DFT results

## cubic strontium hafnium oxide, substitutional Bi on the Hf site (BiHf), 1 of 8 replaced
LAK results
remark: doubtful
total magnetization of the cell: 0.481 μB
largest local magnetic moment (spin contribution): 0.113 μB

## ordered In$_{0.5}$Al$_{0.5}$N (P3m1, no. 156), substitutional Si on the N site (SiN) (site 2 of 6), 1 of 18 replaced
DFT-PBEsol results
remark: doubtful: the moment doesn't fit the electron count, so bands are partly filled on this k-mesh
total magnetization of the cell: 1.123 μB
largest local magnetic moment (spin contribution): 0.207 μB

## xenotime-type lutetium orthoarsenate, substitutional Mo on the As site (MoAs), 1 of 8 replaced
DFT-PBEsol results
total magnetization of the cell: 1 μB

## magnesium difluoride (P3$_{1}$21, no. 152), substitutional O on the F site (OF), 16.7% O substitution
DFT-PBE results
total magnetization of the cell: 1 μB
largest local magnetic moment (spin contribution): 0.519 μB